Calculated properties

We ran harmonic transition-state theory on optB88-vdW//rev-vdW-DF2 on decomposition of surface-bound SiCl₄ to SiCl₃* and Cl* on Ru/Si-terminated CsCl-type RuSi (110) (remark: the same calculation in rev-vdW-DF2 missed its lab check on barriers; DFT didn't follow the whole path) and found that its log10(k1/s⁻¹), forward step, T = 200 °C is 4.8, its log10(k1/s⁻¹), forward step, T = 300 °C is 6.1, its log10(k1/s⁻¹), forward step, T = 400 °C is 7.0, its lg(k_rev/s⁻¹) at 300 °C, site-normalised, unit coverages is -2.4 and its base-10 logarithm of the reactive sticking coefficient at 300 °C is -5.5.
When RuHCl₃* + H* -> RuCl₃* + H₂* on Ru (0001) is calculated with harmonic transition-state theory on r2SCAN+rVV10//rev-vdW-DF2 (remark: the same calculation in rev-vdW-DF2 missed its lab check on barriers; only an estimate, as no saddle converged; further bonds break past the saddle), the common logarithm of the rate constant of the forward reaction in s⁻¹ per site, at 200 °C and unit coverages is 1.0, the common logarithm of the rate constant of the forward reaction in s⁻¹ per site, at 300 °C and unit coverages is 3.7, the common logarithm of the rate constant of the forward reaction in s⁻¹ per site, at 400 °C and unit coverages is 5.6 and the lg(k_rev/s⁻¹) at 300 °C, site-normalised, unit coverages is 11.4.
We ran HSE06 ΔSCF on r2SCAN geometries on interstitial nitrogen in zinc-blende gallium arsenide (charge +1, atom: Ga with 1 N at 1.87 Å and 2 As at 2.35 to 2.36 Å, 1.9 Å from the defect) (remark: such values missed their lab check, which had only other elements; one k-point can split like atoms by about 0.3 eV) and found that its Ga 2p core-level shift relative to the perfect crystal is 0.59 eV.
We ran r2SCAN+rVV10//rev-vdW-DF2 on *CH₃NCHCH → *CH₃NCHC + *H on the Co/Si-terminated CoSi(100) facet (remark: the same calculation in rev-vdW-DF2 missed its lab check; the barrier may be too low, as DFT didn't follow the whole path; the slab's lower magnetic state isn't used) and found that its activation barrier relative to the adsorbed reactant is 0.54 eV.